trigonal SrMnTeO6 in P312, neutral Sr interstitial, 27 atoms per supercell by r2SCAN+rVV10 → total magnetization of the cell 11 μB, largest local magnetic moment (spin contribution) 3.387 μB
Ga2Al2As3Sb in Cmm2, neutral As vacancy (site 1 of 2), 32-atom cell, from the pure elements by MACE-MPA-0 (machine-learned potential) → defect formation enthalpy ΔHf 2.7 eV
rhombohedral TiMo2Si2C5 in R3m, W replacing Ti, on 1 of 4 sublattice sites by r2SCAN+SOC (remark: doubtful: it includes the strain energy of another functional's geometry) → energy of substitution 1.3 eV
AgCr4MnSe8 in I-4m2, Sb substituting for Se (next to 3 Cr and 1 Mn), 1 in 16 by DFT-r2SCAN → energy of substitution 2.0 eV
BaMgS2, (001) film, about 9 Å thick (on the ordered crystal's own axes), with Sr for the outermost Ba by DFT (LDA) → computed Eg^dir 2.305 eV
tetragonal Au2Cu in I4/mmm, Ag replacing Au, on 1 of 18 sublattice sites by PET-MAD-S 1.6 (machine-learned potential) → energy of substitution 0.1 eV
cinnabar-type mercuric selenide, Sn replacing Hg, on 1 of 12 sublattice sites by vdW-DF-C09 (remark: doubtful: it includes the strain energy of another functional's geometry) → energy of substitution -0.5 eV
Fe3Sn4 in C2/m, neutral Sn interstitial, 28-atom cell, Fe-rich by DFT-HSE06 (remark: doubtful: it includes the strain energy of another functional's geometry) → defect formation enthalpy ΔHf 2.9 eV
HfFe6Sn6 in P6/mmm, (10-11) surface, 4.1 Å film by DFT-PBEsol (remark: not the ground state) → E_surf 1.2 J m-2
Na2ThF6 in P321, (10-10) surface, 5.2 Å film by r2SCAN+SOC → CBM depth below vacuum 0.9 eV
NdBr3 in Cmcm, sheet, 1 layer by HSE03 → largest local magnetic moment (spin contribution) 2.852 μB
(1 0 0) orthorhombic Rh5Ge2Si surface in Pbam, 10.7 Å thick by DFT-HSE06 → DOS within ~0.2 eV of EF 0.431 states/eV per atom